DFT results

compound	space group	case	method	remark	ΔH_strain at 24.5% shear strain [meV/atom]	ΔH_strain at 28% shear strain [meV/atom]	ΔH_strain at 30% shear strain [meV/atom]	ΔH_strain at 31.5% shear strain [meV/atom]	ΔH_strain at 32.4% shear strain [meV/atom]	ΔH_strain at 33.2% shear strain [meV/atom]
Al3Ta	I4/mmm	D022 structure, under a constant hydrostatic pressure of 4 GPa, in shear on (001) along [010], other stresses relaxed, stress and strain counted from the hydrostatic state	r²SCAN	past the first instability in r2SCAN	289.6	355.8	392.8	421.4	435.0	444.2